Compound  Symmetry  Method  Reflectance at 589 nm [%]  Refractive index at 589 nm  Extinction coefficient at 589 nm  Refractive index at 193 nm  Extinction coefficient at 193 nm
Al₆CaPd  P4/mmm  DFT-r2SCAN  54.24  3.849  3.183  0.759  1.942